Simulation summary

- LaN4Y3 (Pm-3m): DFT-PBEsol ΔH_mix relative to LaN (Fm-3m) and YN (Fm-3m) 71.24 meV per atom